## Ba<sub>2</sub>PdAg<sub>3</sub>Bi<sub>4</sub> (P-4m2)
r²SCAN+rVV10 results
nearest neighbours (Ag–Bi): 2.79 Å
nearest neighbours (Pd–Bi): 2.84 Å
nearest neighbours (Ba–Pd): 3.68 Å

## Fe<sub>2</sub>Pd<sub>6</sub>Al (Fmmm)
r²SCAN results
electrons per atom (filled shells, Fe 3d): 6.4
band centre from the Fermi level (filled shells, Fe 3d): -3.94 eV
electrons per atom (filled shells, Pd 4d): 9.4
band centre from the Fermi level (filled shells, Pd 4d): -3.16 eV
electrons per atom (filled shells, Al 3p): 2.2
band centre from the Fermi level (filled shells, Al 3p): -4.19 eV

## Au<sub>4</sub>Al (I4/m)
r²SCAN results
interband ε2 (3 eV): 7.2
interband ε2 (5 eV): 4.7

## SrRh<sub>2</sub>Ge<sub>2</sub> (I4/mmm)
r²SCAN results
mean Bader charge (Sr): 1.41 e
mean Bader charge (Rh): -0.61 e
mean Bader charge (Ge): -0.10 e